Calculated properties

Task: estimate the PBEsol result for cubic GaP.
Answer: incompressibility 85 GPa
In the lab, it shows a bulk modulus of 89 GPa (cubic).

Task: estimate the PBEsol result for Ta₄NbP₅ (space group P6̄m2, No. 187).
Answer: incompressibility 212 GPa

Q: What does PET-MAD-S 1.6 (machine-learned potential) give for rocksalt HfN (space group Fm3̄m, No. 225)?
A: The incompressibility is 232 GPa.
As measured, HfN (Fm-3m) has a bulk modulus of 306 GPa (rock salt).

Q: What does MACE-MPA-0 (machine-learned potential) give for AgInAsCl (space group R3m, No. 160)?
A: The incompressibility is 36 GPa.

Task: estimate the MACE-MPA-0 (machine-learned potential) result for CaTiFe4 (space group F-43m).
Answer: incompressibility 111 GPa

Q: What does MACE-MPA-0 (machine-learned potential) give for HfGeO₄ (space group P4̄2₁m, No. 113)?
A: The incompressibility is 187 GPa.
Experiment gives HfGeO4 (I41/a) a bulk modulus of 242 GPa.

Task: estimate the PBE+D3(BJ) result for PbMnI₄ (space group R3̄m, No. 166).
Answer: incompressibility 16 GPa

Q: What does MACE-MPA-0 (machine-learned potential) give for Mn2CoNi (space group P4/mmm)?
A: The incompressibility is 161 GPa.

Task: estimate the PET-OMat-S (machine-learned potential) result for GdCoAgB2 (space group I-4m2).
Answer: incompressibility 145 GPa

Task: estimate the PET-OMat-S (machine-learned potential) result for YHfNbAl (space group Pmm2).
Answer: incompressibility 82 GPa

Q: What does BLYP give for Pt3Ag (space group Pm-3m)?
A: The incompressibility is 172 GPa.

Q: What does r²SCAN give for Na₂Se (space group P6₃/mmc, No. 194) (keeping the Na₂S lattice)?
A: The incompressibility is 45 GPa.